Simulation summary

DFT-r2SCAN run on H interstitial near the amorphous HfO2/amorphous In2O3 interface, 4.9 Å into the amorphous In2O3 from interface 1, bonded to 1 O at charge +1, bonded to 1 In at charge -1 (remark: one site in one model; one charge is only metastable; the same calculation in HSE06 missed its lab check) finished: +1/-1 CTL referenced to the VBM of amorphous In2O3 = 3.04 eV